formula; system; functional; remark; overall activation energy with desorption included, taken as the largest climb from any state to a later one [eV]
clean RuO2(110); "etch step *OH + *OH → *O + H2O(g) (H2O forming from OH and a neighbouring OH; once the site has reacted with 2 HCl), cell area 1.18 nm²"; RPBE//r2SCAN+rVV10; "not checked against measurements; a better way to the gas may need less; its electronic state is in doubt; r2SCAN+rVV10's magnetism here may be an artefact; the initial surface may have a lower form"; 1.98